crystal & space group & system & method & remark & result \\
\hline
Ba₂CaMg₃ & P4/mmm, tetragonal & lanthanum-on-calcium substitution, 1/4 substitution & GGA-PBEsol & - & density of states within about 0.4 eV of the Fermi level 0.946 states/eV per atom \\
gold & - & scandium at a substitutional site, 1/27 substitution & AM05 & - & density of states within about 0.4 eV of the Fermi level 0.343 states/eV per atom \\
Ga₆N₃P₂As & Pm, monoclinic & - & r2SCAN+D4 & - & density of states within about 0.4 eV of the Fermi level 0.026 states/eV per atom \\
Zr₅N₅O₂ & C2/m, monoclinic & - & WC & - & density of states within about 0.4 eV of the Fermi level 0.129 states/eV per atom \\
BaMg4Pd & Pmma & neutral Pd vacancy, 24-atom cell & r²SCAN & - & density of states within about 0.4 eV of the Fermi level 0.583 states/eV per atom \\
Hf₃VN₄ & R3̄m, rhombohedral & niobium-on-hafnium substitution (site 1 of 3), x_Nb = 5.56% & HSE & doubtful: the cells may differ in a second way, such as a distortion that only some of them made, so their differences needn't come from the stated change & density of states within about 0.4 eV of the Fermi level 0.262 states/eV per atom \\
Ba₂AgO₃ & Immm, orthorhombic & chlorine-on-oxygen substitution (next to 2 Ag), 1/15 substitution & HSE & doubtful: the cells may differ in a second way, such as a distortion that only some of them made, so their differences needn't come from the stated change & density of states within about 0.4 eV of the Fermi level 0.000 states/eV per atom \\
In6Sn & R-3 & Al substituting for Sn, 1 in 5 & GGA-PBEsol & doubtful & density of states within about 0.4 eV of the Fermi level 0.518 states/eV per atom \\
Fe₅NiB₆ & Amm2, orthorhombic & phosphorus-on-boron substitution (site 1 of 4), 1/18 substitution & N12 & - & density of states within about 0.4 eV of the Fermi level 0.696 states/eV per atom; spin polarisation near the Fermi level -20.20 %; net spin moment of the cell 8.073 μB; largest spin moment on one atom 0.670 μB \\
Zr₅Ge₄ & P6₃/mcm, hexagonal & - & r²SCAN & - & density of states within about 0.4 eV of the Fermi level 0.483 states/eV per atom \\
MoCu₃Se₄ & P4̄3m, cubic & neutral antisite copper on the selenium sublattice, 32-atom supercell & vdW-DF3-opt1 & - & density of states within about 0.4 eV of the Fermi level 0.627 states/eV per atom \\
Mg2ZrPt3 & P4/mmm & - & GGA-PBEsol & - & density of states within about 0.4 eV of the Fermi level 0.472 states/eV per atom \\